Q: What does DFT (LDA) give for TiO<sub>2</sub> (anatase, 8 f.u.) with Gd on 1 of the Ti sites and F on 1 of the O sites (most stable configuration found, fully relaxed cell, Cm symmetry, parent anatase axes a ≤ b) (remark: not checked against measurements; the cell is polar, so this may be a frozen ferroelectric's response; includes local shifts around the defects)?
A: The P<sub>ionic</sub> from formal oxidation states is 6.2 μC/cm2.

Q: What does DFT (LDA) give for TiO<sub>2</sub> with a rutile-type crystal structure ((101) film strained 25% of the way to the lattice of MoO2, space group P21/c, the ideal rutile cell's axes) (remark: not checked against measurements; undoped rutile TiO2 comes out much too soft)?
A: The P<sub>ionic</sub> from formal oxidation states is 0.0 μC/cm2.

Task: estimate the DFT (PBEsol) result for Ba-doped anatase TiO<sub>2</sub> with 1 Ba substituting for Ti and 1 oxygen vacancy per 16 formula units (most stable arrangement identified, P1 cell fully relaxed at 0 GPa, ideal anatase axis convention with a ≤ b) (remark: not checked against measurements; the anatase cell is partly reconstructed; functionals disagree on whether it's polar; the cell is polar, so this may be a frozen ferroelectric's response; includes local shifts around the defects).
Answer: P<sub>ionic</sub> from formal oxidation states 16.1 μC/cm2

Q: What does DFT (PBEsol) give for Al-substituted rutile TiO<sub>2</sub> (16-f.u. supercell, 2 Al_Ti, 1 oxygen vacancy) (most stable configuration found, (100)-oriented film, +1% in-plane biaxial strain, P1 symmetry, axes of the ideal rutile cell) (remark: not checked against measurements; the rutile cell can't hold a distortion that may lower it; the cell is polar, so this may be a frozen ferroelectric's response; undoped rutile TiO2 comes out much too soft; includes local shifts around the defects)?
A: The P<sub>ionic</sub> from formal oxidation states is 13.7 μC/cm2.

Q: What does DFT (LDA) give for perovskite SrTiO3 with 7 Ba for Sr in 8 formula units (one quasi-random cell, stress-free, space group R3m, pseudocubic axes a ≤ b ≤ c) (remark: not checked against measurements; the cell is polar, so this may be a frozen ferroelectric's response; omits the quantum motion that keeps real SrTiO3 non-polar; includes local shifts around the defects)?
A: The P<sub>ionic</sub> from formal oxidation states is 16.5 μC/cm2.

Task: estimate the DFT (PBEsol) result for Al-substituted rutile TiO<sub>2</sub> (8-f.u. supercell, 2 Al_Ti, 1 oxygen vacancy) (most stable configuration found, (101)-oriented film, +2% in-plane biaxial strain, P1 symmetry, axes of the ideal rutile cell) (remark: not checked against measurements; the cell is polar, so this may be a frozen ferroelectric's response; undoped rutile TiO2 comes out much too soft; includes local shifts around the defects).
Answer: P<sub>ionic</sub> from formal oxidation states 16.6 μC/cm2

Task: estimate the DFT (PBEsol) result for rutile TiO2 with 2 Al for Ti and 1 O vacancy in 16 formula units (lowest arrangement found, (110) film clamped to the lattice of RuO2, space group Cm, the ideal rutile cell's axes a ≤ b) (remark: not checked against measurements; the rutile cell can't hold a distortion that may lower it; for one orientation of the dopants; the cell is polar, so this may be a frozen ferroelectric's response; undoped rutile TiO2 comes out much too soft; includes local shifts around the defects).
Answer: P<sub>ionic</sub> from formal oxidation states 23.2 μC/cm2

Q: What does DFT (PBEsol) give for Sc/Cl co-substituted rutile TiO<sub>2</sub> (1 Ti-site Sc and 1 O-site Cl per 8 f.u.) (lowest-energy arrangement identified, zero stress, space group Cm (No. 8), axes of the ideal rutile cell with a ≤ b) (remark: not checked against measurements; the cell is polar, so this may be a frozen ferroelectric's response; undoped rutile TiO2 comes out much too soft; includes local shifts around the defects)?
A: The P<sub>ionic</sub> from formal oxidation states is 17.4 μC/cm2.

Task: estimate the DFT (PBEsol) result for Be-doped anatase TiO<sub>2</sub> with 1 Be substituting for Ti and 1 oxygen vacancy per 16 formula units (most stable arrangement identified, P1 cell fully relaxed at 0 GPa, ideal anatase axis convention with a ≤ b) (remark: not checked against measurements; the cell is polar, so this may be a frozen ferroelectric's response; includes local shifts around the defects).
Answer: P<sub>ionic</sub> from formal oxidation states 6.6 μC/cm2

Q: What does DFT (LDA) give for rutile TiO2 with 1 La for Ti and 1 F for O in 16 formula units (lowest arrangement found, stress-free, space group Cm, the ideal rutile cell's axes a ≤ b) (remark: not checked against measurements; the rutile cell is partly reconstructed; the rutile cell can't hold a distortion that may lower it; the cell is polar, so this may be a frozen ferroelectric's response; undoped rutile TiO2 comes out much too soft; includes local shifts around the defects)?
A: The P<sub>ionic</sub> from formal oxidation states is 9.8 μC/cm2.

Q: What does DFT (PBEsol) give for perovskite SrTiO<sub>3</sub>:La,Al (1 La_Sr + 1 Al_Ti per 4 f.u.) (lowest arrangement found, (111) film at -2% biaxial strain, space group P1, pseudocubic axes a ≤ b ≤ c) (remark: not checked against measurements; for one orientation of the dopants; the cell is polar, so this may be a frozen ferroelectric's response; omits the quantum motion that keeps real SrTiO3 non-polar; includes local shifts around the defects)?
A: The P<sub>ionic</sub> from formal oxidation states is 2.0 μC/cm2.

Q: What does r2SCAN+rVV10 give for Mg-substituted rutile TiO<sub>2</sub> (8-f.u. supercell, 1 Mg_Ti, 1 oxygen vacancy) (most stable candidate in the search, -2% biaxially strained (001) layer with Cm symmetry, rutile prototype axes with b ≥ a) (remark: not checked against measurements; the cell is polar, so this may be a frozen ferroelectric's response; undoped rutile TiO2 comes out much too soft; includes local shifts around the defects)?
A: The P<sub>ionic</sub> from formal oxidation states is 15.5 μC/cm2.

Task: estimate the r2SCAN+rVV10 result for perovskite-phase BaTiO<sub>3</sub> with Zr occupying 7 of the Ti sites in 8 formula units (space group P1, single quasi-random configuration, relaxed stress-free cell, referred to pseudocubic axes a ≤ b ≤ c) (remark: not checked against measurements; functionals disagree on whether it's polar; the cell is polar, so this may be a frozen ferroelectric's response; its symmetry isn't settled; includes local shifts around the defects).
Answer: P<sub>ionic</sub> from formal oxidation states 3.2 μC/cm2

Task: estimate the DFT (LDA) result for perovskite SrTiO3 with 1 Ga for Ti and 1 F for O in 8 formula units (lowest arrangement found, stress-free, space group Pm, pseudocubic axes a ≤ b ≤ c) (remark: not checked against measurements; the cell is polar, so this may be a frozen ferroelectric's response; omits the quantum motion that keeps real SrTiO3 non-polar; includes local shifts around the defects).
Answer: P<sub>ionic</sub> from formal oxidation states 6.0 μC/cm2

Task: estimate the DFT (LDA) result for rutile-type TiO<sub>2</sub> with 1 substitutional Al on the Ti sublattice and 1 interstitial H per 8-formula-unit cell (most stable arrangement found, (110)-oriented film, +2% in-plane biaxial strain, P1 symmetry, axes of the ideal rutile cell, a ≤ b) (remark: not checked against measurements; the cell is polar, so this may be a frozen ferroelectric's response; undoped rutile TiO2 comes out much too soft; includes local shifts around the defects).
Answer: P<sub>ionic</sub> from formal oxidation states 16.1 μC/cm2

Q: What does r2SCAN+rVV10 give for Mg/F co-substituted rutile TiO<sub>2</sub> (1 Ti-site Mg and 2 O-site F per 16 f.u.) (lowest-energy configuration found, zero stress, space group C2/m, axes of the ideal rutile cell with a ≤ b) (remark: not checked against measurements; functionals disagree on whether it's polar; the soft mode is very sensitive to the pseudopotentials; undoped rutile TiO2 comes out much too soft; includes local shifts around the defects)?
A: The P<sub>ionic</sub> from formal oxidation states is 0.0 μC/cm2.

Q: What does r2SCAN+rVV10 give for Sn-doped rutile TiO<sub>2</sub> (1 Sn replacing Ti in 8 formula units) (coherent (110) epilayer on IrO<sub>2</sub>, space group P1, axes referred to the ideal rutile cell, a ≤ b) (remark: not checked against measurements; the cell is polar, so this may be a frozen ferroelectric's response; undoped rutile TiO2 comes out much too soft; includes local shifts around the defects)?
A: The P<sub>ionic</sub> from formal oxidation states is 14.8 μC/cm2.

Task: estimate the DFT (LDA) result for perovskite SrTiO<sub>3</sub> with 2 substitutional Ga_Ti and 1 V_O in 8 formula units (lowest arrangement found, stress-free, space group Pmm2, pseudocubic axes a ≤ b ≤ c) (remark: not checked against measurements; the cell is polar, so this may be a frozen ferroelectric's response; omits the quantum motion that keeps real SrTiO3 non-polar; includes local shifts around the defects).
Answer: P<sub>ionic</sub> from formal oxidation states 3.0 μC/cm2

Task: estimate the r2SCAN+rVV10 result for SrTiO<sub>3</sub> perovskite (biaxially strained (110) film, ε = 0%, space group R3c, pseudo-cubic frame with a ≤ b) (remark: not checked against measurements; functionals disagree on how polar it is; the cell is polar, so this may be a frozen ferroelectric's response; its symmetry isn't settled; omits the quantum motion that keeps real SrTiO3 non-polar).
Answer: P<sub>ionic</sub> from formal oxidation states 8.7 μC/cm2

Q: What does r2SCAN+rVV10 give for Ca<sub>3</sub>Ti<sub>2</sub>O<sub>7</sub> (Ruddlesden-Popper) ((001) film at 0% biaxial strain, space group Cmc21, the ideal Ruddlesden-Popper cell's axes a ≤ b) (remark: not checked against measurements; the cell is polar, so this may be a frozen ferroelectric's response)?
A: The P<sub>ionic</sub> from formal oxidation states is 10.5 μC/cm2.

Q: What does r2SCAN+rVV10 give for perovskite SrTiO3 with 1 Ga for Ti and 1 Ta for Ti in 8 formula units (lowest arrangement found, stress-free, space group R3, pseudocubic axes a ≤ b ≤ c) (remark: not checked against measurements; functionals disagree on whether it's polar; the cell is polar, so this may be a frozen ferroelectric's response; omits the quantum motion that keeps real SrTiO3 non-polar; includes local shifts around the defects)?
A: The P<sub>ionic</sub> from formal oxidation states is 5.9 μC/cm2.

Task: estimate the r2SCAN+rVV10 result for Hf-doped rutile TiO<sub>2</sub> (1 Hf replacing Ti in 8 formula units) (commensurately strained (110) thin film on RuO<sub>2</sub>, film space group Cm, ideal rutile frame with b ≥ a) (remark: not checked against measurements; functionals disagree on how polar it is; for one orientation of the dopants; the cell is polar, so this may be a frozen ferroelectric's response; its symmetry isn't settled; undoped rutile TiO2 comes out much too soft; includes local shifts around the defects).
Answer: P<sub>ionic</sub> from formal oxidation states 7.1 μC/cm2

Task: estimate the DFT (LDA) result for rutile TiO2 with 2 Ga for Ti and 1 O vacancy in 16 formula units (lowest arrangement found, stress-free, space group Cm, the ideal rutile cell's axes a ≤ b) (remark: not checked against measurements; functionals disagree on how polar it is; the cell is polar, so this may be a frozen ferroelectric's response; undoped rutile TiO2 comes out much too soft; includes local shifts around the defects).
Answer: P<sub>ionic</sub> from formal oxidation states 3.7 μC/cm2

Task: estimate the r2SCAN+rVV10 result for anatase-type TiO<sub>2</sub> with Ti-site co-doping by 1 Al and 1 P per 16 formula units (most stable arrangement identified, P1 cell fully relaxed at 0 GPa, ideal anatase axis convention with a ≤ b) (remark: not checked against measurements; the cell is polar, so this may be a frozen ferroelectric's response; includes local shifts around the defects).
Answer: P<sub>ionic</sub> from formal oxidation states 9.3 μC/cm2